DFT results

* SrY2BiSe6 in #14: r2SCAN magnetic moment 0.00 μB per atom
* Sc2GeS5 in #65: r2SCAN+rVV10 magnetic moment 0.00 μB per atom
* Co4AgZn5 in #123: PBEsol (remark: the magnetic order is undecided) magnetic moment 0.20 μB per atom
* Ni2Si3O6(CO3)2 in C2/m: r2SCAN+U magnetic moment 0.00 μB per atom